compound & space group & system & functional & remark & result \\
\hline
Ga3AlP3Sb & Pmm2 & - & HSEsol & - & calculated minimum direct band gap 1.424 eV \\
SnBiSbTe4 & - & sheet, -1.5% biaxial strain in its plane & DFT-PBEsol & without LO-TO splitting & maximum zone-center phonon frequency (no LO-TO splitting) 171 1/cm \\
LaLuO3 & P3m1 & - & PW91 & - & formation energy per atom -3.43 eV atom⁻¹ \\
AsGaInN & R3m, #160 & - & DFT-PBEsol & - & cell length a 3.615 angstrom; cell length c 19.81 angstrom; crystal density 6.075 g cm⁻³; avg. NN distance rNN 2.238 angstrom; shortest In–neighbor distance in the first coordination shell 2.169 angstrom; longest In bond length in the first coordination shell 2.169 angstrom \\
O4VW & Pc, #7 & - & DFT (r2SCAN) & doubtful: it includes the strain energy of another functional's geometry & formation energy per atom -2.36 eV atom⁻¹ \\
CdS2Zn & P-4m2, #115 & - & DFT-PBEsol & - & lowest ω_opt(Γ) (< 0 if imaginary) 61.86 1/cm; average ε∞ 6.277 \\
CdO2Zn & P3m1, #156 & -0.5% biaxial strain in the (0001) plane & SevenNet-0 (machine-learned potential) & - & volume per atom 14.5 Å3/atom \\
BiBr & C2/m & - & DFT (LDA) & - & lowest ω_opt(Γ) (< 0 if imaginary) 25.71 1/cm \\
GeSb2Te4 & - & 2D sheet & DFT (r2SCAN) & doubtful & electron affinity (EA) 4.14 eV \\
cubic AlLaO3 & Pm-3m, #221 & +2.25% shear strain between [110] and [001] & DFT-PBE & - & strain energy Es 2.643 meV atom⁻¹; shear component of the stress tensor 3.379 GPa \\
GeSi & P-3m1, #164 & - & DFT-PBE & - & K0 74 GPa \\
rocksalt NTi & - & +2.25% biaxial strain in the (001) plane & DFT-PBE & - & average DOS within approximately ±0.2 eV of the Fermi level 0.449 states/eV per atom; average vF 6.699 10⁵ m/s; strain energy Es 17.47 meV atom⁻¹; average in-plane normal stress (+ tensile, − compressive) 12.65 GPa \\
AgLi & Pm-3m, #221 & on the lattice of LiPt & DFT-PBE & - & avg. NN distance rNN 2.555 angstrom; average distance from the Ag site to its 8 nearest neighbors 2.555 angstrom \\
half-Heusler ScPtSb & F-43m & - & DFT-PBE & - & calculated minimum direct band gap 0.635 eV \\
Ca2TiSnO6 & P4/mmm & at 9 GPa & rigid-ion Morse (force field) & - & volume per atom 11.6 Å3/atom \\
Cd2S3SeZn2 & P3m1, #156 & - & SevenNet-0 (machine-learned potential) & - & formation energy per atom -0.68 eV atom⁻¹ \\
HfN7Ti4V2 & R3m, #160 & - & optB88-vdW & - & average DOS within approximately ±0.4 eV of the Fermi level 0.539 states/eV per atom \\
wurtzite GaN & - & +1% uniaxial strain along [11-20] & GFN1-xTB (tight binding) & - & strain energy Es 0.592 meV atom⁻¹; σ (uniaxial, tension positive) 1.461 GPa \\
CeSb & Fm-3m, #225 & -2% biaxial strain in the (001) plane & DFT (LDA) & doubtful & average DOS within approximately ±0.2 eV of the Fermi level 4.099 states/eV per atom; spin polarization ratio near the Fermi energy 95.99 % \\
GaN3Sc2 & I4/mmm, #139 & -2.4% uniaxial strain along [001] & DFT-PBEsol & without LO-TO splitting & maximum zone-center phonon frequency (no LO-TO splitting) 700 1/cm \\
GaN2Y & R3m, #160 & - & PBE0@PBE & - & calculated minimum direct band gap 3.006 eV \\
Al3As2Sb & P3m1, #156 & - & DFT-PBEsol & - & formation energy per atom -0.32 eV atom⁻¹ \\
AgAlTe2 & R-3m & on the lattice of AuAlTe2 & DFT-PBE & - & lowest ω_opt(Γ) (< 0 if imaginary) 58.93 1/cm \\
MoTi & R-3m, #166 & at 6 GPa & DFT (r2SCAN) & - & average DOS within approximately ±0.2 eV of the Fermi level 1.103 states/eV per atom; average vF 4.426 10⁵ m/s \\
GaS & - & 2D sheet & DFT (LDA) & without LO-TO splitting & maximum zone-center phonon frequency (no LO-TO splitting) 374 1/cm \\
Cl3In & - & 2D sheet & PW91 & - & electron affinity (EA) 4.50 eV \\
CdLuV & I4mm, #107 & - & DFT-PBEsol & not the ground state & volume per atom 20.6 Å3/atom \\
SiGe5 & I-4m2 & - & DFT-PBEsol & - & formation energy per atom 0.01 eV atom⁻¹ \\
WC-type MoN & P-6m2 & - & PW91 & doubtful: it includes the strain energy of another functional's geometry & total energy with respect to the P63mc structure 96.91 meV atom⁻¹ \\
MoS2Se2W & P-3m1, #164 & -1% uniaxial strain along [1-100] & DFT-PBEsol & doubtful & effective mass of electrons 0.65 m₀ \\
Ba2O6RuTa & P4/mmm, #123 & - & MS2 & - & magnetization M 0.11 μ_B/atom \\
GeSe2Sn & R3m, #160 & - & DFT-PBE & - & formation energy per atom -0.32 eV atom⁻¹ \\